DFT results

DFT (r2SCAN) gives Ca2LaNbO6 [R3, rhombohedral] (16 GPa) a static ε_r of 16. As measured, Ca(La0.5Nb0.5)O3 (alloy, perovskite, P21/c) at ambient pressure has a static permittivity of 23 (ceramic, microwave frequency).